Compound  Space group  Case  Theory  Remark  Result
BiMgVO5  No. 14  antisite Mg on the Bi sublattice  r2SCAN with HSE06 band edges  -  300 K emission peak width (FWHM) for capture of a CBM electron by the 0 charge state 0.70 eV
Co6Al5Si  No. 65  (001) facet, outermost layer a half layer of Al, subsurface 3 Co  r2SCAN meta-GGA  -  surface energy 2.99 J/m2
wurtzite beryllia  -  Ni_i diffusion, q = +2, unpaired electrons: 2  r2SCAN meta-GGA  -  migration energy barrier Em parallel to the (0 0 1) plane 1.36 eV; migration barrier ΔEm in all three dimensions (upper limit) 1.68 eV
CrAs  P63/mmc  (10-10) surface, ending in As over 2 Cr  r2SCAN meta-GGA  -  change in distance of the outermost As atoms from the slab midplane on relaxation -0.08 Å
alpha-vanadium(V) oxide  No. 59  H at an interstitial site, under the most favorable growth conditions for the defect  r2SCAN+rVV10 with HSE06 band edges  -  formation energy at the VBM for charge state +1 -2.25 eV; formation energy at the VBM for charge state 0 0.19 eV
zinc diselenite  No. 60  O-site C, Wyckoff position 4c at (0, 0.43, 0.25)  HSE06 hybrid DFT  further charges may be stable  ε(4+/3+) − Ev 0.88 eV; Ec − ε(4+/3+) 3.53 eV; ε(3+/2+) − Ev 1.05 eV; Ec − ε(3+/2+) 3.36 eV; ε(2+/+) − Ev 1.37 eV; Ec − ε(2+/+) 3.03 eV
diamond-cubic silicon  -  Hf_i diffusion, q = +1, unpaired electrons: 3  r2SCAN meta-GGA  If the spin changes on the way, to 1 unpaired electrons, the barrier in r2SCAN could be as low as 2.18 eV; If the spin changes on the way, to 1 unpaired electrons, the barrier in HSE06 could be as low as 2.21 eV  ΔEm for 3D migration 2.47 eV
W5Ge3  No. 140  (110) facet, outermost layer a half layer of Ge, subsurface W2Ge  r2SCAN meta-GGA  -  vacuum work function 4.70 eV